- TiNi2Al in P4/mmm: PBEsol resistivity times mean free path, ρλ (in the basal plane) 9.533 10⁻¹⁶ Ω m², resistivity times mean free path, ρλ (along c) 6.999 10⁻¹⁶ Ω m²